Simulation summary

Compound; Space group; System; Method; Bader charge of the Ru atom in charge state +1 [e]; Bader charge of the Ru atom in charge state 0 [e]; Bader charge of the Ru atom in charge state -2 [e]
Ga3AlP4; P-43m; Ru on Al's site, an ordered alloy; r2SCAN; 0.23; 0.20; 0.10